AlAcN₂ (P2₁/c); r²SCAN; heat of formation -1.47 eV/atom
Ti₂Dy₁₂Si₁₀O₄₁ (C2/m); r²SCAN; heat of formation -3.49 eV/atom
TiLi₂Br₂Cl₄ (P4₂/mnm); r²SCAN; heat of formation -1.76 eV/atom
CsAlO2 (Fd-3m); r2SCAN+rVV10; heat of formation -2.84 eV/atom
In₂₃AgSb₈S₄₈ (Pm); HSEsol; heat of formation -0.52 eV/atom
YMn₁₁Ge₁₁O₃₆B (P1); HSE06; heat of formation -1.95 eV/atom
AgCuZnSiTe4 (Pc); HSE06; heat of formation -0.31 eV/atom
IrFeSc₂ (Fm3̄m); r²SCAN; heat of formation -0.55 eV/atom